Computed values

formula & symmetry & method & result \\
\hline
Ra7SrO8 & P4/mmm, tetragonal & r2SCAN+rVV10 & mass density 8.33 g/cm3; decomposition energy (negative if stable) 31 meV/atom; cohesive energy Ec 4.91 eV atom⁻¹ \\
ScMgGa & P6_3/mmc, hexagonal & r2SCAN & average volume per atom 19.2 Å^3/atom \\